Computed values

## reaction Ru(chd)(CO)3* → Ru(CO)3* + chd* on Ru(10-11), chd: 1,3-cyclohexadiene
harmonic transition-state theory on optB88-vdW//rev-vdW-DF2 results
remark: the same calculation in rev-vdW-DF2 missed its lab check on barriers; the saddle has no imaginary mode on a rigid slab; the barrier may be too low, as DFT didn't follow the whole path; an earlier saddle may be higher
log10 kf(200 °C) in s⁻¹: 10.5
log10 kf(300 °C) in s⁻¹: 10.9
log10 kf(400 °C) in s⁻¹: 11.1
log10 of the probability of reaction per surface impingement from the gas at 300 °C: 0.0